Computed values

Q: What does r2SCAN give for CuSc2As2 in P63/mmc, no. 194?
A: The K_0 is 102 GPa.

Q: What does r2SCAN give for LiNa3Sb2S6 in C2/m, no. 12?
A: The density of states at the Fermi level with spin-orbit coupling is 0.45 per eV per atom.

Q: What does r2SCAN give for Al3ZnTi6 in P21/m, no. 11?
A: The Ti-3d N(E_F) per eV per Ti atom is 0.57, the Zn-3d N(E_F) per eV per Zn atom is 0.009 and the Al-3p N(E_F) per eV per Al atom is 0.14.

Task: estimate the r2SCAN result for TlRu2Th2 in Cmmm, no. 65.
Answer: position of the reflectivity dip 600 nm and reflectance at the dip 50 %

Task: estimate the r²SCAN with spin–orbit coupling result for IrNi2 in P-3m1, no. 164.
Answer: magnetocrystalline anisotropy coefficient 11.1 MJ/m³, magnetocrystalline anisotropy energy 0.85 meV per magnetic atom, magnetocrystalline anisotropy field μ₀H_A 42 T, magnetic hardness parameter κ 5.57, theoretical limit of the magnetic energy product (BH)_max 90 kJ/m³ and spin magnetization 0.67 T

Task: estimate the r²SCAN+rVV10 result for BiAgBa in P63/mmc, no. 194.
Answer: interband contribution to ε_2 at 3 eV 9.9 and interband contribution to ε_2 at 5 eV 5.7

Task: estimate the r2SCAN result for Ga2Rh5HfY2 in P4/mbm, no. 127.
Answer: shortest Rh–Ga bond length 2.47 Å, shortest Hf–Rh bond length 2.78 Å and shortest Y–Ga bond length 2.83 Å

Q: What does r2SCAN give for the 119Sn Mössbauer spectrum of SnZnZr6 in Pm-3, no. 200?
A: The isomeric shift of Sn referred to CaSnO3 or SnO2 is 1.55 mm/s and the ΔE_Q(Sn) is 0.00 mm/s.